DFT results

- Ta5W4Cu in P4/mmm: r²SCAN plasma energy 5.00 eV, root mean square (RMS) electron velocity on the Fermi surface 4.24 ×10⁵ m/s, ρ·λ 9.45 ×10⁻¹⁶ Ω m², lowest Drude plasma frequency 3.77 eV, ωp,max 5.51 eV, ρ × λ (best axis) 7.64 ×10⁻¹⁶ Ω m²